Simulation summary

1. Cu2Ge3O8 [C2/m], (110) surface, 9.7 Å film: HSE06 (remark: not the ground state) mean distance to the closest neighbouring atom 1.835 Å, slab thickness between the outermost nuclei 9.079 Å, minimum atomic pair distance r_min 1.708 Å